First-principles data

At the rev-vdW-DF2 level, NO overlayer on Rh(100) (periodic surface cell of 1.16 square nanometres) (remark: a forced packing, past saturation) shows a surface work function at 14.6 adsorbates/nm² of 5.98 eV and an average net Bader charge on each adsorbate at 14.6 nm^-2 of -0.31 e.
At the RPBE//r²SCAN+rVV10 level, iridium (100) surface, bare before adsorption, with 0.9 × 10¹⁴ Cl atoms/cm² adsorbed (in-plane supercell area: 1.18 nm2) (remark: r2SCAN+rVV10 missed its lab check on level shifts) shows a Φ of 5.33 eV and a modification-induced work function change, ΔΦ of -0.07 eV.
At the rev-vdW-DF2 level, OH adlayer on Al-terminated NiAl(100) (periodic surface cell of 1.0 square nanometres) (remark: the surface itself rearranges; at best metastable in rev-vdW-DF2) shows a surface work function at 18.1 adsorbates/nm² of 3.61 eV and an average net Bader charge on each adsorbate at 18.1 nm^-2 of -0.87 e.
According to rev-vdW-DF2//r²SCAN+rVV10, ruthenium (101̄0) surface, bare before adsorption, with 8.7 × 10¹⁴ Cl atoms/cm² adsorbed (in-plane supercell area: 0.92 nm2) (remark: r2SCAN+rVV10 missed its lab check on level shifts; r2SCAN+rVV10's magnetism here may be an artefact) has a Φ of 4.91 eV and a modification-induced work function change, ΔΦ of -0.10 eV.
According to r²SCAN, a freestanding 1.08-nm-diameter nanowire oriented along the [21̄1̄0] direction of Ni₂Al₃ (P3̄m1) (modeled as a periodic Al₁₆Ni₁₁ cell of 27 atoms) (remark: this method missed its lab check on elements' work functions) has a work function Φ of 4.18 eV.
At the PBEsol on rescaled r²SCAN geometries level, a free-standing (001) slab, 1.14 nm thick, of TaP (tantalum monophosphide) (I4₁md) (asymmetric slab of 8 atomic layers, ordered F adlayer (9 atoms/nm²) on the Ta-terminated top surface) (remark: this method missed its lab check on elements' work functions) shows a (Φ_top + Φ_bottom)/2 of 5.44 eV.
At the r²SCAN level, a free-standing 0.67 nm thick (100) film of TaC (Fm-3m) (3 atomic layers) (remark: this method missed its lab check on elements' work functions) shows a work function Φ of 3.41 eV.
At the RPBE//r²SCAN+rVV10 level, niobium (110) surface, bare before adsorption, with 1.1 × 10¹⁴ O atoms/cm² adsorbed (in-plane supercell area: 0.92 nm2) (remark: r2SCAN+rVV10 missed its lab check on level shifts) shows a Φ of 4.31 eV and a modification-induced work function change, ΔΦ of -0.08 eV.
According to PBEsol on rescaled r²SCAN geometries, a freestanding 1.08-nm-diameter nanowire oriented along the [100] direction of ScAl (Pm3̄m) (modeled as a periodic Al₈Sc₈ cell of 16 atoms) (remark: this method missed its lab check on elements' work functions) has a work function Φ of 3.56 eV.
According to r²SCAN+rVV10, palladium (111) surface, bare before adsorption, with 5.1 × 10¹⁴ Cl atoms/cm² adsorbed (in-plane supercell area: 0.79 nm2) (remark: its electronic state is in doubt; r2SCAN+rVV10's magnetism here may be an artefact; this method missed its lab check on level shifts) has a Φ of 5.76 eV and a modification-induced work function change, ΔΦ of 0.51 eV.
According to r²SCAN+rVV10, initially bare ZrN(100), after adsorbing 14.3 Br per nm² (0.84 nm² cell) (remark: a rebuilt layer, which a real surface needn't reach; its electronic state is in doubt) has a Φ of 5.24 eV and a modification-induced work function change, ΔΦ of 2.95 eV.
At the rev-vdW-DF2//r²SCAN+rVV10 level, silver (111) surface, bare before adsorption, with 3.5 × 10¹⁴ Br atoms/cm² adsorbed (in-plane supercell area: 0.86 nm2) (remark: r2SCAN+rVV10 missed its lab check on level shifts) shows a Φ of 5.43 eV and a modification-induced work function change, ΔΦ of 0.69 eV.